DFT results

TiCu2Al3 in Pm, neutral Cu vacancy (9-fold site), 24-atom cell
functional: r²SCAN
avg. 1NN radial relaxation around the defect (+ outward, − inward): -0.046 angstrom
maximum host-atom displacement Δr_max: 0.092 angstrom

BaPdI4O12 in P1, neutral O vacancy (site 9 of 12), 36-atom cell, from the pure elements
functional: r2SCAN+D3(BJ)
formation energy E_f: 1.71 eV

TaSnPt2Se8 in Pm
functional: r2SCAN+D3(BJ)
DOS within ~0.4 eV of EF: 0.235 states/eV per atom

Pd12Au3Sb in P4/mmm, neutral gold-site vacancy (VAu) (site 1 of 2), 32-atom cell, from the pure elements
functional: PBEsol
formation energy E_f: 1.85 eV

Ag2Zn8Ga in C2/m, (001) surface, 19.0 Å film
functional: HSE06
DOS within ~0.2 eV of EF: 0.232 states/eV per atom

Ta3V2Pd in Cmmm
functional: r²SCAN
mean atomic volume: 15.9 Å³/atom

ZrRuFeSn in F-43m, neutral tin-site vacancy (VSn), 32-atom cell, from the pure elements
functional: SevenNet-0 (machine-learned potential)
formation energy E_f: 2.61 eV

HfZr2 in P6/mmm, (10-10) surface, 12.9 Å film
functional: HISS
DOS within ~0.2 eV of EF: 0.653 states/eV per atom

ZrIrCuAl in F-43m, neutral aluminum antisite on the zirconium site (AlZr), 32-atom cell, from the pure elements
functional: BEEF-vdW
remark: doubtful: it includes the strain energy of another functional's geometry
formation energy E_f: 0.18 eV

LaCr2Si2C in P4/mmm, antimony incorporated on the chromium sublattice (SbCr), 1 in 8
functional: r²SCAN
DOS within ~0.4 eV of EF: 0.480 states/eV per atom
spin polarisation of the electronic states near the Fermi level: 7.57 %
net magnetic moment of the simulation cell (spin only): 8.696 Bohr magnetons
largest atomic spin magnetic moment: 1.963 Bohr magnetons

Nb3SBr7 in P3m1, nanosheet, 2 layers
functional: HSE06+D3(BJ)
remark: doubtful
ionization potential: 6.55 eV

ZrTaCo3Ni in R3m
functional: r²SCAN
remark: doubtful
mixing enthalpy with respect to F-43m ZrTaCo4 and F-43m ZrTaNi4: -5.253 meV atom⁻¹

Sc2CuSe4 in I41/amd, bromine incorporated on the selenium sublattice (BrSe), 1 in 16
functional: PBEsol
DOS within ~0.4 eV of EF: 0.417 states/eV per atom

Mg4NiPtS8 in C2/m
functional: MS2
remark: doubtful: it includes the strain energy of another functional's geometry
E_form: -0.91 eV per atom

BaSr2Ga2Si2 in Immm
functional: HSE06
DOS within ~0.2 eV of EF: 0.240 states/eV per atom

La2PtAuZn4 in Amm2, copper incorporated on the platinum sublattice (CuPt), 1 in 4
functional: MS-PBEl
remark: doubtful: it includes the strain energy of another functional's geometry
substitution energy: 1.61 eV

TaSn2S2Se4 in P3m1, nitrogen incorporated on the sulfur sublattice (NS) (next to 3 Ta), 1 in 8
functional: r2SCAN+D3(BJ)
a-axis lattice constant: 3.662 angstrom
lattice constant c: 18.40 angstrom
average nearest-neighbor distance at the 3-coordinate dopant site: 2.034 angstrom
volume change per atom: -0.349 %

LaCo2BP in I4mm, yttrium incorporated on the lanthanum sublattice (YLa), 1 in 5
functional: rVV10
remark: doubtful: it includes the strain energy of another functional's geometry
substitution energy: 0.10 eV

CrB-type yttrium monosilicide, (001) surface, 22.8 Å film
functional: r²SCAN
mean nearest-neighbour (NN) spacing: 2.711 angstrom
film thickness (nucleus to nucleus): 21.23 angstrom
minimum atomic pair distance r_min: 2.397 angstrom

Zr2Nb2Pd in I4/mmm, neutral zirconium antisite on the palladium site (ZrPd), 25-atom cell, from the pure elements
functional: rSCAN
remark: doubtful: it includes the strain energy of another functional's geometry
formation energy E_f: 2.52 eV

BaAg2SiSe2Te2 in C2
functional: SevenNet-l3i5 (machine-learned potential)
remark: without LO-TO splitting
highest optical phonon frequency at Γ: 393 cm⁻¹

Sc3Pd2In4 in P3, hafnium incorporated on the scandium sublattice (HfSc), 1 in 9
functional: r²SCAN
substitution energy: 0.92 eV

Cs4BeP2 in R-3m, (11-20) surface, 9.0 Å film
functional: r2SCAN+SOC
remark: doubtful: it includes the strain energy of another functional's geometry
γ_surf: 0.28 J m-2

Zr2Pd4ZnAl in P-3m1
functional: PET-OMat-S (machine-learned potential)
remark: without LO-TO splitting
highest optical phonon frequency at Γ: 304 cm⁻¹